First-principles data

compound	symmetry	case	method	remark	result
lithium interstitial in amorphous GeS₂	-	E_F = E_g/2 above the VBM	r²SCAN	not checked against measurements; a learned potential made the glass; the cell was lower at charge 0, which isn't counted; the guest binds to a flaw of the glass in some cells	preferred charge state 1 e
an extra Rh atom in amorphous SiO2 of ordinary density, built by bond switching	-	Fermi level at mid-gap	HSE06 on r2SCAN geometries	not checked against measurements; the glass is a bond-switching model	preferred charge state 1 e
SiC	F-43m	Al on Si's site at the Si core of the 30° Shockley partial, Burgers vector 1/6⟨112⟩, line along ⟨110⟩, glide plane (111), core structure: glide set, with its core atoms paired along the line, one defect per 12.3 Å of line	HSE06 on r2SCAN geometries	not checked against measurements	lowest-formation-energy charge state in the dislocation core, E_F at midgap 1 e; equilibrium charge state q in the bulk for E_F = E_VBM + E_g/2 -1 e; Fermi level above the bulk VBM at which the defect at the core changes between charge states +1 and -1 1.39 eV
Si	Fd-3m	K interstitial at the vacancy-type Frank partial, Burgers vector 1/3⟨111⟩, line along ⟨110⟩, fault plane (111), core structure: 5/7 ring, with every atom fourfold, one defect per 15.4 Å of line	HSE06 on r2SCAN geometries	not checked against measurements	lowest-formation-energy charge state in the dislocation core, E_F at midgap 1 e; equilibrium charge state q in the bulk for E_F = E_VBM + E_g/2 1 e; bulk defect level (+1/-1) above E_v 0.87 eV
nickel interstitial in amorphous GeSe	-	E_F = E_g/2 above the VBM	r2SCAN+rVV10 on r2SCAN geometries	not checked against measurements; a learned potential made the glass	preferred charge state 0.00 e
GaP	F-43m	Ni_Ga at the P core of the perfect 60° dislocation, Burgers vector 1/2⟨110⟩, line along ⟨110⟩, glide plane (111), core structure: glide set, with a 5/7 ring and a single period, one defect per 15.4 Å of line	HSE06 on r2SCAN geometries	not checked against measurements	lowest-formation-energy charge state in the dislocation core, E_F at midgap 1 e; equilibrium charge state q in the bulk for E_F = E_VBM + E_g/2 -1 e; bulk defect level (0/-1) above E_v 0.38 eV; bulk defect level (-1/-2) above E_v 1.64 eV
GaAs	F-43m	N substituting for As at the As core of a 30° Shockley partial, Burgers vector 1/6⟨112⟩, line along ⟨110⟩, glide plane (111), core structure: glide set, with its core atoms paired along the line, one defect per 16.0 Å of line	HSE06 on r2SCAN geometries	not checked against measurements	lowest-formation-energy charge state in the dislocation core, E_F at midgap -2 e; equilibrium charge state q in the bulk for E_F = E_VBM + E_g/2 0.00 e
GaSb	F-43m	Be substituting for Ga at the Ga core of a 30° Shockley partial, Burgers vector 1/6⟨112⟩, line along ⟨110⟩, glide plane (111), core structure: glide set, with its core atoms paired along the line, one defect per 17.3 Å of line	HSE06 on r2SCAN geometries	not checked against measurements; an electronic state is unsure	lowest-formation-energy charge state in the dislocation core, E_F at midgap -1 e; equilibrium charge state q in the bulk for E_F = E_VBM + E_g/2 -1 e
lithium interstitial in amorphous HfO₂	-	E_F = E_g/2 above the VBM	r2SCAN+rVV10 on r2SCAN geometries	not checked against measurements; a learned potential made the glass	preferred charge state 1 e
interstitial Hf in a-SiN:H with 20 at.% H	-	E_F = E_g/2 above the VBM	r2SCAN+rVV10 on r2SCAN geometries	not checked against measurements; the glass is a bond-switching model; no lower charge was tried	preferred charge state 0.00 e
an extra In atom in amorphous Zr2Al2O7	-	Fermi level at mid-gap	HSE06 on r2SCAN geometries	not checked against measurements; a learned potential made the glass	preferred charge state 3 e
ZnS	F-43m	Ag interstitial at the Zn-core 30° Shockley partial dislocation, Burgers vector 1/6⟨112⟩, line along ⟨110⟩, glide plane (111), core structure: glide set, unreconstructed, one defect per 15.2 Å of line	HSE06 on r2SCAN geometries	not checked against measurements	lowest-formation-energy charge state in the dislocation core, E_F at midgap 1 e; equilibrium charge state q in the bulk for E_F = E_VBM + E_g/2 1 e; bulk defect level (+1/-1) above E_v 3.23 eV
rhodium interstitial in amorphous ZrO₂	-	E_F = E_g/2 above the VBM	HSE06 on r2SCAN geometries	not checked against measurements; a learned potential made the glass	preferred charge state 2 e
calcium interstitial in amorphous Si₂N₂O	-	E_F = E_g/2 above the VBM	r²SCAN	not checked against measurements; a learned potential made the glass; no lower charge was tried; the guest binds to a flaw of the glass in some cells	preferred charge state 0.00 e
an extra Fe atom in amorphous Si3N4	-	Fermi level at mid-gap	r²SCAN	not checked against measurements; a learned potential made the glass; the guest binds to a flaw of the glass in some cells; charge or spin leaves the guest in some cells; an electronic state is unsure	preferred charge state 0.00 e
amorphous SiBCN with 8% H and one added Sn atom	-	E_F = E_g/2 above the VBM	r²SCAN	not checked against measurements; the glass is a bond-switching model; no lower charge was tried; the guest binds to a flaw of the glass in some cells	preferred charge state 0.00 e
InP	F-43m	Cu on In's site at the P core of the Lomer edge dislocation, Burgers vector 1/2⟨110⟩, line along ⟨110⟩, glide plane (001), core structure: 5/7 ring, one defect per 16.7 Å of line	HSE06 on r2SCAN geometries	not checked against measurements; the crystal between the cell's cores is strongly sheared	lowest-formation-energy charge state in the dislocation core, E_F at midgap -1 e; equilibrium charge state q in the bulk for E_F = E_VBM + E_g/2 -2 e; bulk defect level (0/-1) above E_v 0.21 eV; bulk defect level (-1/-2) above E_v 0.65 eV